With r2SCAN, we obtain for sodium lanthanum sulfide (space group R3̄m) a high-frequency dielectric constant ε_∞ (r2SCAN) of 4.80.

With r2SCAN, we obtain for In₂GeP₂ (space group R3m) a crystal density of 4.79 g/cm³, a signed distance to the hull of all other phases (positive above) of 23 meV atom⁻¹ and a cohesive energy per atom of 3.37 eV per atom.